Simulation summary

According to PBEsol, the band of the antisymmetric deformation of SiH3 bonded to Ge (2 modes per cell) at the reacting site after the step SiH4(g) → SiH3* + H* (at neighbouring atoms of two dimers in one row (bare Si and bare Ge)) on pristine Si(001)(2×1) (2.4 nm² surface cell) (remark: the product may have lower forms) has an intensity-weighted mean harmonic frequency of 888 cm-1. At the r2SCAN+rVV10 level, a gain peak (mostly the antisymmetric N-C stretch of CH3 bonded to N) in the infrared difference spectrum (after less before, reacting groups only, field normal to the surface, 20 cm-1 line width) of the step O-H* + HfCp(NMe2)3 → O-Hf(C5H5)(NMe2)2* + HNMe2 on α-cristobalite SiO$_{2}$(101) surface with 4.9 single silanol groups per nm² (1.6 nm² surface cell) (remark: such values missed their lab check in r2SCAN+rVV10; the product may have lower forms) shows a harmonic frequency of 1134 cm-1. At the r2SCAN+rVV10 level, the band of the antisymmetric C-H stretch of CH2 bonded to C and S (mixed with the antisymmetric C-H stretch of CH3 bonded to C; one mode per cell) at the reacting site after the step OH* + EtSH → SEt* + H2O on hydroxylated (-111) face of monoclinic-phase HfO$_{2}$ with singly coordinated OH at 2.3 nm⁻² and bridging OH at 2.3 nm⁻² (1.3 nm² surface cell) (remark: such values missed their lab check in r2SCAN+rVV10; the product may have lower forms) shows a harmonic frequency of 3108 cm-1, a fundamental frequency in the Morse oscillator model of 2979 cm-1 and a harmonic freq. (deuterated, H → D) of 2303 cm-1. According to HSE06 at r2SCAN's lattice, the Hf$_{Si}$–B$_{Si}$ complex in beta-Si$_{3}$N$_{4}$ (space group P6$_{3}$/m) (charge -1, C1 but nearly Cs symmetry, local vibrational mode: the 2nd highest of 3, in a phonon gap) (remark: its lab check passed, but had no case like this) has a harmonic vibrational frequency of 821 cm-1.